Calculations on a Vac_Hf^0 center in HfSrSb2Te2 (Pmm2) ((100) biaxial strain ε = -0.75% (indexed on the ordered crystal's axes), 24 atoms per cell) with PBEsol yield an average outward displacement of the defect's nearest neighbors of 0.023 Å and a maximum atomic displacement in the host lattice of 0.263 Å.

With PET-OMAD-S (machine-learned potential), we obtain for a neutral S vacancy (3-fold site) in P4S3Se3 (Cm) (30-atom cell, from the pure elements) (remark: doubtful: it includes the strain energy of another functional's geometry) an E_form of 1.43 eV.